DFT results

r2SCAN+rVV10 predicts that GeSb4Se4 (P-3m1, #164) has a rigidity modulus of 20 GPa and an elastic modulus (E) of 50 GPa. r2SCAN predicts that Rh40Be19Si21 (P4/mmm) has a rigidity modulus of 107 GPa and an elastic modulus (E) of 282 GPa. r2SCAN+rVV10 predicts that In2TeS4 (I4/m, #87) has a rigidity modulus of 18 GPa and an elastic modulus (E) of 45 GPa. PBEsol gives Ti3Mn6Al2Ge2 (R-3m, #166) a rigidity modulus of 86 GPa and an elastic modulus (E) of 225 GPa. r2SCAN+U gives NiFe2O4 (Imma) a rigidity modulus of 73 GPa and an elastic modulus (E) of 193 GPa. Measurements on NiFe2O4 (Fd-3m) find a Young's modulus of 180 GPa. Measurements on NiFe2O4 (trevorite, Fd-3m) find a shear modulus of 71.3 GPa (ultrasonic). r2SCAN+rVV10 predicts that SbTeI (C2/m) has a rigidity modulus of 10 GPa and an elastic modulus (E) of 26 GPa. r2SCAN+rVV10 predicts that MgAl2Se4 (I-4, #82) has a rigidity modulus of 21 GPa and an elastic modulus (E) of 55 GPa. r2SCAN+rVV10 gives α-B2O3 (P3121) a rigidity modulus of 58 GPa and an elastic modulus (E) of 131 GPa. Experimentally, B2O3 (amorphous) has a Young's modulus of 17 GPa. Experimentally, B2O3 (amorphous, glass) has a shear modulus of 6.55 GPa (298 K). r2SCAN gives YFe2GeSi (I4mm) a rigidity modulus of 66 GPa and an elastic modulus (E) of 168 GPa. r2SCAN+rVV10 gives Ca5Bi6NiO12Cl6 (Pm, #6) a rigidity modulus of 22 GPa and an elastic modulus (E) of 57 GPa. r2SCAN predicts that Ti2Cr2GaC3 (P63/mmc, #194) has a rigidity modulus of 123 GPa and an elastic modulus (E) of 302 GPa. r2SCAN predicts that Nb2FeC (R-3m, #166) has a rigidity modulus of 70 GPa and an elastic modulus (E) of 185 GPa. r2SCAN+U predicts that Li2Mn3GeO6 (P31m, #157) has a rigidity modulus of 29 GPa and an elastic modulus (E) of 79 GPa. r2SCAN gives Ba2Sb2O5 (Pnma, #62) a rigidity modulus of 20 GPa and an elastic modulus (E) of 52 GPa. r2SCAN predicts that La8Zr5Tc3O28 (R-3m, #166) has a rigidity modulus of 88 GPa and an elastic modulus (E) of 226 GPa. r2SCAN+rVV10 gives Cs2CoBr4 (Pnma, #62) a rigidity modulus of 7 GPa and an elastic modulus (E) of 18 GPa. r2SCAN gives titanium dioxide (C2/c, #15) a rigidity modulus of 26 GPa and an elastic modulus (E) of 67 GPa. When TiO2 (rutile, P42/mnm) is measured, the shear modulus is 115 GPa. When TiO2 (tetragonal) is measured, the Young's modulus is 280 GPa. r2SCAN gives Ni7Fe10O24 (P3m1, #156) a rigidity modulus of 62 GPa and an elastic modulus (E) of 166 GPa. r2SCAN gives Ni5Zn (Pmmn, #59) a rigidity modulus of 80 GPa and an elastic modulus (E) of 212 GPa. r2SCAN+rVV10 gives TlAgHgTe2 (Pmc21, #26) a rigidity modulus of 11 GPa and an elastic modulus (E) of 31 GPa. PBEsol predicts that Ti2VCN2 (Immm, #71) has a rigidity modulus of 205 GPa and an elastic modulus (E) of 503 GPa. r2SCAN+rVV10 gives Mg3SbO (Pm-3m, #221) a rigidity modulus of 22.8 GPa and an elastic modulus (E) of 62 GPa. PBEsol predicts that LiFe3PdGa3Al2 (P4/nmm) has a rigidity modulus of 77 GPa and an elastic modulus (E) of 196 GPa. r2SCAN+rVV10 predicts that Zr3B2P8O24F10 (P-1, #2) has a rigidity modulus of 20 GPa and an elastic modulus (E) of 46 GPa. PBEsol gives SmMgAu4Al5 (I-4m2, #119) a rigidity modulus of 35 GPa and an elastic modulus (E) of 95 GPa. r2SCAN predicts that PdPtZn2 (I4/mmm) has a rigidity modulus of 66 GPa and an elastic modulus (E) of 177 GPa. r2SCAN+rVV10 gives rubidium chloride (Pm-3m, #221) a rigidity modulus of 14 GPa and an elastic modulus (E) of 36 GPa. Experiment gives RbCl (cubic, Fm-3m) a shear modulus of 7.5 GPa (293 K, polycrystalline average calculated from single-crystal elastic data) and a Young's modulus of 21 GPa (polycrystal, 293 K). r2SCAN predicts that Co7Ni (Fm-3m, #225) has a rigidity modulus of 95 GPa and an elastic modulus (E) of 247 GPa. r2SCAN predicts that Mn2IrPd (P4/mmm, #123) has a rigidity modulus of 89 GPa and an elastic modulus (E) of 228 GPa. r2SCAN predicts that Zr8O3N2 (C2/m, #12) has a rigidity modulus of 104 GPa and an elastic modulus (E) of 262 GPa. r2SCAN+rVV10 gives LiBaBi (P63/mmc) a rigidity modulus of 24.2 GPa and an elastic modulus (E) of 57.4 GPa. r2SCAN gives CeMnNi4 (F-43m, #216) a rigidity modulus of 63 GPa and an elastic modulus (E) of 166 GPa.